DFT results

r2SCAN + dilute-defect thermodynamics gives Al8Mo3 in No. 12 (0.2 at.% Mo-rich, unit cell with β = 101°) (remark: this method missed its lab check on diffusion in compounds; a lower path may exist; uses lower magnetic states in which it wasn't relaxed) an effective Arrhenius activation energy at 300 °C for vacancy-mechanism diffusion along [010] via V_Mo, vacancy formation included of 7.05 eV, an apparent b-axis diffusion activation energy at 300 °C, Al antisite–vacancy complex mechanism, formation plus migration of 11.03 eV and an effective E_a of diffusion by the divacancy mechanism at 300 °C, b direction, sum of formation and migration energies of 7.25 eV.
r2SCAN + dilute-defect thermodynamics gives pentamolybdenum trisilicide in No. 140 (Si excess of 0.2 at.%) (remark: this method missed its lab check on diffusion in compounds; a lower path may exist) a total effective activation energy (vacancy formation plus migration) for diffusion perpendicular to the c axis by Mo vacancies at 300 °C of 5.05 eV, a total effective activation energy (vacancy formation plus migration) for diffusion perpendicular to the c axis by Si vacancies at 300 °C of 8.33 eV, an E_a = E_f + E_m for diffusion in the ab plane mediated by Mo antisite-vacancy pairs at 300 °C, effective value of 9.52 eV, an E_a = E_f + E_m for diffusion in the ab plane mediated by Si antisite-vacancy pairs at 300 °C, effective value of 4.85 eV and a Q_eff for basal-plane diffusion via divacancies at 300 °C, E_f + E_m of 6.06 eV.